Calculated properties

| compound | symmetry | case | theory | remark | result |
|---|---|---|---|---|---|
| hexagonal Ru | P63/mmc, no. 194 | defect pair of interstitial hydrogen and off-center fluorine substituting for ruthenium, 96-site supercell, 2.04 Å apart, sharing no host neighbours, F beside 4 Ru, H beside 3 Ru | PBEsol on rescaled r2SCAN geometries | not checked against measurements; may include binding to the vacancy beside F; the interaction reaches far, so further shells and periodic images may matter | binding energy (positive for attraction) 0.282 eV |
| stibnite (antimony trisulfide) | - | Te_S, Wyckoff 4c, CN = 3 (Sb), d_avg = 2.63 Å, μ_i = μ_i(elemental phase) | rev-vdW-DF2 with HSE06 band edges | a lower state may be missing; not checked against measurements | E_form (E_F at midgap) 0.56 eV; energetically most favorable charge state, Fermi level halfway between VBM and CBM 0.00 e |
| 4H-silicon carbide | - | complex of vanadium substituting for silicon and scandium substituting for silicon, both on k sites of Si, spin moment 0 μB in charge state 0 and 1 μB in charge state -1, metastable in charge state 0 | DD-r2SCAN | such barriers missed their lab check, and real ones can be far lower | classical electron trapping barrier from configuration-coordinate potential energy curves, defect charge 0 before capture 1.52 eV; Marcus barrier height for electron trapping at the defect with charge 0 1.43 eV; classical barrier for hole capture at charge state -1 (configuration-coordinate diagram) 1.42 eV; E_b (Marcus), hole capture, q = -1 1.27 eV |
| ordered In0.125Al0.875N | #8 | Re_In, ordered alloy | r²SCAN | this charge state isn't settled | Bader charge of the Re atom in charge state -1 0.88 e |
| cubic boron arsenide | - | Ti_i, net charge: +1, number of unpaired electrons: 3 | HSE06 (partly with r2SCAN force constants) + T-matrix | not checked against measurements; leaves out scattering by the defect's spin or reorientation | f_res,min from the phonon scattering phase shifts, sharp or broad resonance 7.7 THz |
| wurtzite AlN | P63mc | Pd on Al's site, charge -3, no free-carrier scattering, averaged over directions | r2SCAN + T-matrix and Boltzmann transport | this method missed its lab check on dopants that give free carriers; the defect's scattering is probably a little low | κ_lat(300 K) at a defect concentration of 1×10¹⁷ cm⁻³ 342 W/(m·K); lattice thermal conductivity κ_L (300 K, 1e18 defects/cm³) 325 W/(m·K); κ_L at 300 K with 1 × 10¹⁹ defects/cm³ 241 W/(m·K); lattice heat conductivity for 1 × 10²⁰ defects per cubic centimetre at 300 K 91.9 W/(m·K); lattice thermal conductivity κ_L (300 K, 1e21 defects/cm³) 24.2 W/(m·K) |
| hydroxylated monoclinic HfO2(001), with 7.6 bridging OH per nm² | - | reaction O-Zr(NMe2)3* + H2O → O-Zr(NMe2)2(OH)* + HNMe2 (co-reactant's ligand exchange; following O-H* + Zr(NMe2)4 → O-Zr(NMe2)3* + HNMe2; the grafted Zr is bonded to two O and one OH of the surface), 1.06 nm² cell | RPBE//r2SCAN+rVV10 | r2SCAN+rVV10 missed its lab check on barriers; a higher saddle may lie on the way; a lower path may exist; the barrier may be largely the molecule's release from another site | E(TS) − E(adsorbed reactants) 0.92 eV; energy of the transition state with respect to the infinitely separated reactants 0.82 eV; transition-state energy relative to the adsorbed products 1.06 eV |
| neutral aqueous hydrolysis of Hf(OH)F2–OHf(OH)3 (a cluster mimicking HfO2) at the Hf–O bond | - | hydrolysis pathway, in pure water, 3 extra water molecules treated explicitly | ωB97M-V/SMD//B3LYP-D4 | this method missed its lab check; the metal has fewer neighbors than in many solids, so may react far more easily than its film; the metal may hold too few waters; ωB97M-V's barriers on metals are below measured ones; forms with a further bridge, which can be much lower, were left out | gas-phase electronic energy term in the Gibbs free energy barrier ΔG‡ at 25 °C 75.8 kJ mol⁻¹; continuum solvation component of the Gibbs free energy barrier at 25 °C -14.8 kJ mol⁻¹; zero-point energy contribution to the Gibbs free energy of activation at 25 °C -1.0 kJ mol⁻¹; thermal enthalpy part of the Gibbs energy barrier at 25 °C -2.8 kJ mol⁻¹; entropic contribution (−TΔS‡) to the Gibbs free energy of activation at 25 °C 5.6 kJ mol⁻¹ |
| gas-phase ion-pair formation e⁻ + MgCpPh → MgCp⁺ + Ph⁻ + e⁻ | - | - | B2GP-PLYP-D3(BJ)//ωB97X-D3(BJ) | not checked against measurements | 0 K thermochemical threshold energy 8.72 eV |
| rocksalt MgO with 4 Ga_Mg and 2 V_Mg per 16 f.u. | - | lowest-energy arrangement found, stress-free relaxation, SG C2/m, pseudocubic axes chosen so a ≤ b ≤ c, single domain at 0 K with strain fixed | LDA | not checked against measurements; r2SCAN+rVV10 misses the rise in permittivity seen in real (Be,Mg)O films | relative permittivity ε_r in the c direction from the D–E chord between ±1 MV/cm 20.5; P_c(E_c = 1 MV/cm) − P_c(0) for a field along c 1.73 μC/cm²; stored energy density ∫E dP from 0 to 1 MV/cm along c 0.87 J/cm³ |
| gaseous ZnCl(OSiH3) | - | name: chloro(siloxo)zinc | G0W0@ωB97X-D3(BJ)//ωB97X-D3(BJ) | not checked against measurements | ionization energy of occupied level 2, counted from the highest, degenerate levels grouped 12.1 eV; ionization energy of occupied level 3, counted from the highest, degenerate levels grouped 13.5 eV; ionization energy of occupied level 4, counted from the highest, degenerate levels grouped 13.5 eV; ionization energy of occupied level 5, counted from the highest, degenerate levels grouped 13.5 eV; ionization energy of occupied level 6, counted from the highest, degenerate levels grouped 14.5 eV; ionization energy of occupied level 7, counted from the highest, degenerate levels grouped 17.5 eV |
| O2 adsorbed on GaN(10-10), with one F on each top Ga and one H on each top N | - | adsorbed without dissociation, 1.01/nm² | r2SCAN+rVV10 | at best metastable, as a reacted form is lower in r2SCAN+rVV10 | d_min(O_ads···H_surf), nonbonded 2.46 Å; largest change in O–O bond distance upon adsorption -0.001 Å |
| amorphous In-Ga mixed oxide with a molar In-to-Ga ratio of 2:1 | - | In atom (bonded to 5 O; to 6 O without the defect; 2.52 Å from the defect) at an O vacancy holding two H (charge +2; as one H on metal and a hydroxyl; the missing O was bonded to 4 In; nearest metals In at 2.1 Å, In at 2.2 Å, In at 2.5 Å, In at 2.6 Å and Ga at 3.6 Å) | r²SCAN | not checked against measurements; a learned potential made the glass; without the cell's charged background, about 0.2 eV higher per unit of positive charge; with the core hole its sign may differ | ΔE_B(In 1s, initial state) with respect to the pristine-film In average 0.36 eV; In 1s binding energy shift in the initial-state approximation, relative to the same atom without the defect 0.22 eV |
| α-cristobalite SiO2(101) with 4.9 single silanols per nm² | - | O atom (in C2H7O3Si; bonded to H and O; accepting an H bond from O, donating an H bond to O) of the adsorbed product of the step O-SiHMe2* + O3 → O-SiMe2(OOOH)* (earlier: SiH2Me2 binds at O-H and loses H as H2), coverage 0.61 per nm² | PBEsol ΔSCF on r2SCAN+rVV10 geometries | not checked against measurements; the product may have lower forms; less sure, as electrons probably drifted into a level that the hole pulls down | BE(O 1s) − BE(O 1s, O bonded to O in O3 gas) -2.47 eV |
| hydroxylated α-Al2O3(0001) surface with 15.3 bridging OH groups per nm² | - | band of the O-H stretch of OH bonded to two Al (one mode per cell) at the reacting site after the step O-H* + (O)2HfCl2* → (O)3HfCl* + HCl (earlier: HfCl4 binds at O-H and loses Cl as HCl, then the grafted group loses Cl as HCl to another O-H), 1.4 nm² per periodic cell | rev-vdW-DF2 | not checked against measurements; the product may have lower forms | out-of-plane IR intensity per cell 13 km/mol |
| reaction Rh(EtCp)(CO)2* → Rh(EtCp)(CO)* + CO* on Rh(111) precovered with 1.3 (EtCp) per nm² | - | slab cell with a surface area of 1.57 nm² | rev-vdW-DF2 | this method missed its lab check on clean surfaces' barriers | forward barrier E_a,fwd, referenced to the adsorbed reactant 0.07 eV; E_TS relative to the gas-phase reactant -3.37 eV |
| short-circuited TaN(111)/Hf0.5Zr0.5O2(001)/TaN(111) capacitor with a polar Pca2_1 film and Ta-terminated electrodes | - | 8 cation planes thick, ordered alloy, rock-salt TaN strained to fit the film, abrupt single-domain model, polarization counted from cubic fluorite, with 1/2 O removed and 1/2 N added for each outermost cation at its top interface, polarized away from the top interface, at the interface that the polarization points toward | r2SCAN+rVV10 | not checked against measurements; an electrode reconstructed | number of contacts per unit area between film O and electrode Ta atoms 10.1 per nm²; shortest distance from a film oxygen atom to an electrode tantalum atom 2.00 Å; mean separation of film O and electrode Ta atoms in contact across the interface 2.12 Å; number of contacts per unit area between film Hf and electrode Ta atoms 15.1 per nm²; shortest distance from a film hafnium atom to an electrode tantalum atom 2.90 Å; mean separation of film Hf and electrode Ta atoms in contact across the interface 3.35 Å |
| monoclinic zirconia | #14 | Y_Zr-Ta_Zr pair, charge +1, spin 1/2, about C1 symmetry, nucleus: O with 3 Zr at 2.03 to 2.18 Å, 2.77 Å from the atom with the most spin | PBEsol on HSE06 geometries | - | ¹⁷O isotropic hyperfine coupling constant -5.94 MHz; axial component of the ¹⁷O hyperfine tensor, (A∥ − A_iso)/2 -12.8 MHz; ¹⁷O quadrupolar coupling constant C_Q -1.39 MHz; Voronoi spin population of the atom 0.083 electrons |
| the reaction SiH2I2* → SiHI2* + H* on Si-terminated PtSi(011) (axes b < a < c) precovered with 6.3 I per nm² | - | 1.58 nm² cell | optB88-vdW//rev-vdW-DF2 | not checked against measurements; the surface itself rearranges | reaction energy for separately adsorbed reactants and products 0.88 eV |
| silver | #225 | substitutional In-Ni pair (both on Ag sites), cell with 108 lattice sites, actual separation 5.03 Å, nominal site separation 5.03 Å, 2 mutual host neighbours | r²SCAN | - | V_rel(pair) − ΣV_rel(isolated defects) 0.6 Å^3; maximum host-atom displacement 0.08 Å; In Bader charge 0.47 e; shortest In-Ag interatomic distance 2.92 Å; off-center displacement of In 0.02 Å; Ni Bader charge 0.06 e |
| β-Si3N4(0001) covered with NH2 (6.0 nm⁻²) and NH (6.0 nm⁻²) | - | loss peak (mostly the N-H stretch of hydrogen-bonded NH2 bonded to Hf and Si) in the infrared difference spectrum (after less before, reacting groups only, field normal to the surface, 20 cm-1 line width) of the step N-HfCl(NH2)2* + NH3 → N-Hf(NH2)3* + HCl (earlier: HfCl4 binds at N-H and loses Cl as HCl, then NH3 replaces the grafted group's Cl with NH2, releasing HCl (twice)), 1.5 nm² per periodic cell | r2SCAN+rVV10 | such values missed their lab check in r2SCAN+rVV10; the product may have lower forms | harmonic vibrational wavenumber ν̃ 3172 cm-1 |
| Sn at the coincidence interface of Ir(111) with Ti-terminated TiN(111) | - | one solute atom per 1.02 nm², matched at 16:13 surface cells, rotated by 13.9°, TiN strained by 0.8% and 0.8% | r²SCAN | this method missed its lab check; an idealized interface, with no sites tried inside the TiN; the conductor would break within itself first | change in Griffith work of interfacial separation per solute atom (Rice-Wang, negative if embrittling), solute on the iridium fracture surface -1.93 eV; Δ(2γ_int), solute on the Ir fracture surface -0.30 J/m^2 |
| Ir(Me-amd)(CO)2 + Cl → Ir(CH3NC(CH3)NCH2)(CO)2 + HCl in the gas phase | - | Me-amd: N,N'-dimethylacetamidinate | ωB97M-V//ωB97X-D3(BJ) | this method missed its lab check on transition metals' reaction enthalpies | Δ_rH(298 K) -66.1 kJ mol⁻¹; ΔG_rxn (100 °C, 1 bar) -69.5 kJ mol⁻¹; ΔG_rxn (200 °C, 1 bar) -71.3 kJ mol⁻¹; ΔG_rxn (300 °C, 1 bar) -73.3 kJ mol⁻¹; ΔG_rxn (400 °C, 1 bar) -75.4 kJ mol⁻¹ |
| grain-boundary diffusion of O in the Σ9 (221)[1-10] symmetric tilt boundary of bcc Mo | - | - | RPBE | the same calculation in r2SCAN missed its lab check | barrier to interstitial diffusion of O along [1-10] 1.32 eV; barrier to interstitial diffusion of O along [11-4] 1.75 eV |